First-principles data

| Compound | Space group | Case | Method | Remark | Result |
|---|---|---|---|---|---|
| amorphous In-Ga-Zn-O (In:Ga:Zn = 1:3:2) | - | Ga atom (with a share of the trapped electrons; neighbours O at 1.84, 1.89 and 1.90 Å; nearest metal Ga at 2.50 Å; 1.58 Å from the defect) at an O vacancy with one H 2.2 Å away (charge -1; as H on metal; the missing O was bonded to 3 Ga; the metals nearest to the vacant site are Ga at 1.6 Å, Ga at 1.6 Å, Ga at 2.5 Å, Ga at 3.2 Å and Ga at 3.3 Å) | DFT-r2SCAN | such values missed their lab check; a learned potential made the glass; metals trap two of the electrons, and in HSE06 such forms are almost never as stable as charge +1; the sign means little, as η is near 1 | quadrupole coupling C_Q of ⁷¹Ga -17.6 MHz; field-gradient asymmetry η 0.98 |
| SnO₂ glass | - | reaction Sn-O + NH3 → Sn-NH2 + H-O of one molecule with one Sn-O bond, one bond selected for low E_TS, r = 2.01 Å, CN(attacked Sn) = 6 O, CN(leaving O) = 3 Sn, θ(Sn–O–Sn) = 132° and 138° relative to the bond | transition-state theory on r2SCAN+rVV10 | not checked against measurements; a learned potential made the glass; other bonds change too; may be several orders of magnitude too high; the search is unsure in glasses with a metal; the attacked bond doesn't fully break; no tunnelling or back reaction | log10 of the rate per bond in s⁻¹ (in equilibrium with the gas at 1 bar, 25 °C) 3.6 |
| GaAlAs2 (P-4m2) with Be on 6.25% of the Al sites (6.8×10²⁰ cm⁻³) | - | ordered alloy, periodic array of neutral dopants, at the undoped r2SCAN lattice, no spin-orbit coupling | TASK on r2SCAN geometries | not checked against measurements | energy of the conduction valley at Γ relative to the band edge (undoped host) 0.160 eV; change on doping in the energy of the conduction valley at Γ relative to the band edge 0.007 eV; energy of the conduction valley at 0.94 of the way from Γ to M relative to the band edge (undoped host) 0.352 eV; change on doping in the energy of the conduction valley at 0.94 of the way from Γ to M relative to the band edge 0.014 eV |
| free-standing Al₂O₃(010) (θ parent phase, C2/m, thickness of 10 cation layers) | - | indexed in a 11.8 × 2.9 × 5.6 Å basis, double-sided H₂O adsorption, 6 per side per 64 Å² cell | r2SCAN+rVV10 | not checked against measurements; sensitive to the arrangement of H; the k-mesh can miss a band edge | ionisation energy (mean of both faces) 5.80 eV; electron affinity (mean of both faces) 1.04 eV; theoretical band gap (counting any surface states) 4.8 eV |
| wurtzite GaN | P6₃mc | Be_Ga–P_N, charge +1, atom: Be with 3 N at 1.68 to 1.73 Å and 1 P at 2.14 Å, part of the defect | r2SCAN ΔSCF | such values missed their lab check, which had only other elements | core-level Be 1s binding-energy shift (relative to Be on Ga's site at charge -1) 0.68 eV |
| alpha-AlF₃ (011̄2), 6-fold coordinated site | - | reaction Al* + F* + Ga(NMe2)3(g) → Al(NMe2)* + GaF(NMe2)2(g) at a top Al atom (originally bonded to 6 F), simulation cell with a 1.92 nm² cross-section parallel to the surface | ωB97M-V//r2SCAN+rVV10 | not checked against measurements | reaction energy of the ligand's uptake 0.43 eV |
| gaseous AlH(OH2) | - | name: aquahydridoaluminium | binary-encounter-Bethe (BEB) theory on G0W0 levels//ωB97X-D3(BJ) | not checked against measurements; a structure keeps a stray imaginary mode | total electron-impact ionization cross section at 50 eV 7.68 Å²; total electron-impact ionization cross section at 70 eV 7.45 Å²; total electron-impact ionization cross section at 100 eV 6.80 Å²; total electron-impact ionization cross section at 200 eV 5.01 Å²; total electron-impact ionization cross section at 500 eV 2.81 Å²; total electron-impact ionization cross section at 1000 eV 1.68 Å² |
| reaction MoHCp(CO)3* + O* → MoH(cyclo[CCHCHCHCH])(CO)3* + OH* on Mo(110) precovered with 11.4 O per nm² | - | 1.75 nm² of surface per periodic cell | rev-vdW-DF2 | this method missed its lab check on clean surfaces' barriers; a bond is so stretched that an adsorbate may be little more than its pieces; it may split as it lands; the layer rearranges into a lower form than its reference; the layer has a lower arrangement that the search missed; the barrier may be far too high, as the path may not begin at the reactant's lowest pose; the layer rearranges into a higher form than its reference, and a lower one may exist | activation barrier from the separately adsorbed reactants 2.44 eV |
| P63mc phase of ZnO incorporating 1.2×10²¹ Ce atoms per cm³ in place of 2.78% of its Zn atoms | - | neutral dopant superlattice, lattice fixed at the undoped r2SCAN value, C_s site, without SOC | TASK on r2SCAN geometries | not checked against measurements; another form is close in energy, and other methods may prefer it | Fermi level above the conduction band edge (undoped host with as many electrons in jellium) 1.150 eV |
| wurtzite AlN | P6₃mc | Zn_Al–Zn_Al, global-minimum configuration found for each charge state | DD-r2SCAN | the spin is unsure; its two charges lie on unlike sites or axes; not checked against measurements | transition level above valence band (+1/0) 0.69 eV; pressure coefficient of the transition level's height above the valence band (+1/0) 2 meV/GPa; pressure coefficient of the transition level's depth below the conduction band (+1/0) 42 meV/GPa |
| bare θ-TaN(0001), ending in Ta | - | ordered monolayer of the thiol C4H10S (R-SH → RS* + ½ H2, R = butyl), 5.38 molecules per nm², 2 per cell | BEEF-vdW on rev-vdW-DF2 geometries | this kind of calculation missed its lab check; such changes were mostly too negative | change in work function on coating -2.50 eV |
| aluminum and niobium co-doped HfO₂, monoclinic P21/c polymorph, 6.25% and 6.25% of cation sites respectively | - | epitaxially strained to the (001) plane of the polar phase at -2% biaxial strain, in its own lowest-energy orientation, single Hf₂₈Al₂Nb₂O₆₄ SQS | DFT-r2SCAN | not checked against measurements | energy relative to the polar Pca21 film -51.9 meV per formula unit |